Computed values

Calculations on HfS2 (P-3m1) with Ta on 11.1% of the Hf sites (1.7×10²¹ cm⁻³) (bulk layered crystal, periodic array of neutral dopants, at the undoped r2SCAN+rVV10 lattice, no spin-orbit coupling) with LAK on r2SCAN+rVV10 geometries (remark: not checked against measurements) yield a Fermi level above the conduction band edge (undoped host with as many electrons in rigid bands) of 0.179 eV and a density of states at the Fermi level (undoped host with as many electrons in rigid bands) of 1.6e+22 per eV per cm³. With r²SCAN, we obtain for an In atom (with a share of the trapped electrons; neighbours O at 2.12, 2.14, 2.14, 2.15 and 2.40 Å; nearest metal Ga at 2.68 Å; 2.22 Å from the defect) at an O vacancy (charge 0; the missing O was bonded to 1 In and 2 Ga; nearest metals Ga at 1.2 Å, In at 2.2 Å, Ga at 2.6 Å, Ga at 2.8 Å and Ga at 3.5 Å) in non-crystalline In-Ga oxide of metal composition In:Ga = 1:2 (remark: such values missed their lab check, which had only other elements; a learned potential made the glass) a quadrupole coupling C_Q of ¹¹⁵In of 190 MHz and a field-gradient asymmetry η of 0.49.